{"formula": "Sn4TeS7", "sg": "P3m1", "case": "+3% biaxial strain in the (0001) plane", "xc": "rVV10", "calculated E_gap [eV]": 0.28}
{"formula": "Li2BaCrO4 (lithium barium chromium oxide)", "sg": "I-42m", "case": "↑↓↑↓ spin order", "xc": "TPSSh", "calculated E_gap [eV]": 2.75}